Si, complex of substitutional Ag and an interstitial H atom, charge 0, spin 1, about C3v symmetry, nucleus: Si with 4 Si at 2.33 to 2.36 Å, 2.33 Å from the atom with the most spin, mean of 6 alike; HSE06 (remark: not fully relaxed; the isotropic part lacks core polarization); smallest-magnitude principal value of the ²⁹Si hyperfine tensor: 0.46 MHz; ²⁹Si A-tensor principal component of second-largest magnitude: 0.73 MHz; ²⁹Si A-tensor eigenvalue of greatest magnitude: -3.92 MHz
Mo(110)/wz-Al0.67Sc0.33N(0001)/Mo(110) heterostructure under short-circuit conditions, 8 cation planes thick, ordered alloy with zigzag chains of the rarer cation, bcc Mo strained to fit the film, single domain, with Ga in place of all the outermost cations at its top interface, at the top electrode; PBEsol on r2SCAN+rVV10 geometries (remark: the same calculation in r2SCAN+rVV10 missed its lab check; an interface reacted; includes any change in the interface's bonding); Φ_n(P away from electrode) − Φ_n(P toward electrode): -1.26 eV
Pt atom dissolved interstitially in amorphous Si2N2O, charge 0, mean over cells; r²SCAN (remark: a learned potential made the glass; the guest binds to a flaw of the glass in some cells); Bader charge of Pt in the initial state of the migration: -0.38 e; net spin moment at the start of migration: 0.0 Bohr magnetons; nearest-neighbour distance of Pt in the initial state of migration: 2.10 Å; strain energy of the amorphous host at the initial state of the hop: 2.18 eV
bare β-Si3N4(0001), surface N atom (bonded to 2 Si, and to Zr of the adsorbate; 0.2 Å below the adsorbate-free surface's top heavy atom; one of 3 alike) beside intact adsorbed Zr(NMe2)4, coverage 0.67 per nm²; r2SCAN on r2SCAN+rVV10 geometries (remark: the surface is metastable, as it has a lower form; partly dissociated, with a bond stretched by over 18%); ground-state Bader charge of N: -2.15 e; q_Bader(N) with the core hole (hole charge included): -1.64 e; range of initial-state N 1s core-level shifts among like atoms (max − min): 0.22 eV
Ta3N5 in Cmcm, interstitial Ag; r2SCAN with HSE06 band edges (remark: a lower state may be missing; less sure for a partly filled d or f shell; a charge may not be stable); (3+/+) transition level above the valence band: 0.17 eV; (3+/+) transition level below the conduction band: 2.10 eV
reaction Ni(CH2CHCH2)Cp(g) + 3 H2(g) → Ni(s) + 4 C2H4(g); r2SCAN+rVV10//rev-vdW-DF2 (remark: this method missed its lab check, putting depositions too far uphill); E_elec(products) − E_elec(reactants): -0.44 eV; thermodynamic driving force as ΔG of reaction at 200 °C, each gas at 1 bar: -0.55 eV; thermodynamic driving force as ΔG of reaction at 300 °C, each gas at 1 bar: -0.65 eV; thermodynamic driving force as ΔG of reaction at 400 °C, each gas at 1 bar: -0.74 eV
GaP, substitutional Sb on the Ga site, charge -1, spin 1/2, about C3v symmetry, nucleus: P with 3 Ga at 2.33 to 2.34 Å, 2.99 Å from the atom with the most spin; PBEsol on HSE06 geometries (remark: the isotropic part lacks core polarization; in a test radical the isotropic part was over 25% off the all-electron value); ³¹P isotropic hyperfine interaction a_iso: 448 MHz; ³¹P dipolar HFC A_dip (A∥ = A_iso + 2A_dip): 26.0 MHz
H(ads) on the (Si,Ti)-terminated (0001) face of Ti5Si3, 2.1 H atoms/nm², most stable site; r2SCAN+rVV10 on rescaled rev-vdW-DF2 geometries (remark: the same calculation in rev-vdW-DF2 missed its lab check on pure metals; the slab may have a lower magnetic state); ΔE_H = E(H*) − E(*) − ½ E(H2, gas): -1.47 eV